Simulation summary

transition-state theory on ωB97M-V//r2SCAN+rVV10 predicts that H2O adsorbed on a full inhibitor layer of octylphosphonic acid (bound by OctPO3H2 + OH* → PC8H18O3* + H2O; 4.1 per nm²) on amorphous SiO2 with 4.1 OH/nm² (1.45 nm² cell) (remark: r2SCAN+rVV10 missed its lab check on layers' densities and losses; one patch of a glass that a learned potential made; the reference surface relaxed to a lower form; the slab has a lower form) has an activation energy of non-dissociative desorption at 250 °C (Arrhenius) of 0.78 eV, a log10 k_des (k_des in s⁻¹) for desorption of the intact molecule at 150 °C of 8.1, a log10 k_des (k_des in s⁻¹) for desorption of the intact molecule at 250 °C of 9.9, a log10 k_des (k_des in s⁻¹) for desorption of the intact molecule at 350 °C of 11.1 and a log10 k_des (k_des in s⁻¹) for desorption of the intact molecule at 450 °C of 12.0.

transition-state theory on ωB97M-V//r2SCAN+rVV10 gives (cyclopentadienyl)tris(dimethylamido)hafnium adsorbed on amorphous HfO2 with 6.7 F per nm² (1.19 nm² cell) (remark: not checked against measurements; one patch of a glass that a learned potential made; the slab has a lower form) an activation energy of non-dissociative desorption at 250 °C (Arrhenius) of 2.37 eV, a log10 k_des (k_des in s⁻¹) for desorption of the intact molecule at 150 °C of -5.2, a log10 k_des (k_des in s⁻¹) for desorption of the intact molecule at 250 °C of 0.3, a log10 k_des (k_des in s⁻¹) for desorption of the intact molecule at 350 °C of 3.9 and a log10 k_des (k_des in s⁻¹) for desorption of the intact molecule at 450 °C of 6.5.

transition-state theory on rev-vdW-DF2//r2SCAN+rVV10 predicts that dicobalt hexacarbonyl tert-butylacetylene adsorbed on a full inhibitor layer of aniline (bound by aniline → C6H6N* + ½ H2; 1.9 per nm²), less one molecule per cell, on bare (0001) face of ruthenium (1.57 nm² cell) (remark: not checked against measurements; with estimated vibrations) has an activation energy of non-dissociative desorption at 250 °C (Arrhenius) of 6.75 eV, a log10 k_des (k_des in s⁻¹) for desorption of the intact molecule at 150 °C of -57.8, a log10 k_des (k_des in s⁻¹) for desorption of the intact molecule at 250 °C of -42.4 and a log10 k_des (k_des in s⁻¹) for desorption of the intact molecule at 350 °C of -32.0.

transition-state theory on r2SCAN+rVV10 predicts that WF6 adsorbed on a full inhibitor layer of acetylacetone (enol) (bound by Hacac → C5H7O2* + ½ H2; 2.7 per nm²), less one molecule per cell, on bare (110) face of tungsten (1.48 nm² cell) (remark: not checked against measurements; with estimated vibrations) has an activation energy of non-dissociative desorption at 400 °C (Arrhenius) of 2.52 eV, a log10 of the prefactor of molecular desorption in s⁻¹ at 400 °C of 17.7, a log10 k_des (k_des in s⁻¹) for desorption of the intact molecule at 250 °C of -6.6, a log10 k_des (k_des in s⁻¹) for desorption of the intact molecule at 400 °C of -1.1 and a log10 k_des (k_des in s⁻¹) for desorption of the intact molecule at 550 °C of 2.3.